First-principles data

[PW91] HgGeSe2(100) (Pmn21, No. 31), 3.9 Å film: ionization potential (IP) = 5.55 eV